Computed values

formula, space group, case, theory, remark, result
α-cristobalite SiO2(101) with 4.9 single silanols per nm², -, "reaction O-Mn(C5H5)* + HCOOH → O-Mn(O2CH)* + CpH (co-reactant's ligand exchange; following O-H* + MnCp2 → O-Mn(C5H5)* + CpH; the grafted Mn is bonded to one O and one OH of the surface), 1.63 nm² cell", transition-state theory on ωB97M-V//r2SCAN+rVV10, r2SCAN+rVV10 missed its lab check on barriers; the reference surface isn't in its lowest form; the reference surface relaxed to a lower form; the surface rearranged as it relaxed, "lg(r/s⁻¹) per free surface site, gas → TS, 1 Torr, 300 °C 4.4; lg(r/s⁻¹) per free surface site, gas → TS, 1 Torr, 400 °C 3.9; base-10 logarithm of the rate constant (s⁻¹) at 100 °C, with the adsorbed state as the initial state 6.1; base-10 logarithm of the rate constant (s⁻¹) at 200 °C, with the adsorbed state as the initial state 7.6; base-10 logarithm of the rate constant (s⁻¹) at 300 °C, with the adsorbed state as the initial state 8.5; base-10 logarithm of the rate constant (s⁻¹) at 400 °C, with the adsorbed state as the initial state 9.2"
hexagonal boron nitride, -, "C(B)-Mg(B) complex, at the measured lattice, charge +1, spin 1/2, about C1 symmetry, nucleus: N with 2 B at 1.40 to 1.41 Å and 1 Mg at 1.94 Å, 2.66 Å from the atom with the most spin", DD-PBE0 on HSE06 geometries, -, isotropic part of the nitrogen-14 hyperfine tensor 39.9 MHz; dipolar hyperfine coupling T of ¹⁴N (A∥ = A_iso + 2T) 13.4 MHz; CQ(¹⁴N) -1.29 MHz; Voronoi spin population of the atom 0.251 electrons
theta-Al2O3, C2/m, "interstitial H next to interstitial H, charge +1, spin 1/2, about C1 symmetry, nucleus: H with 1 O at 0.97 Å, part of the defect, 2.94 Å from the atom with the most spin", HSE06, this charge is never the stable one, ¹H isotropic hyperfine coupling constant 0.09 MHz; ¹H dipolar hyperfine coupling T (A∥ = a_iso + 2T) 2.18 MHz; Voronoi spin population of the atom -0.001 electrons
gaseous ZrCp(NMe2)2, -, name: (cyclopentadienyl)bis(dimethylamido)zirconium, binary-encounter-Bethe (BEB) theory on G0W0 levels//ωB97X-D3(BJ), not checked against measurements, electron-impact TICS at 8 eV 0.768 Å²; electron-impact TICS at 10 eV 2.41 Å²; electron-impact TICS at 12 eV 4.45 Å²; electron-impact TICS at 15 eV 8.29 Å²; electron-impact TICS at 20 eV 16.0 Å²; electron-impact TICS at 30 eV 26.6 Å²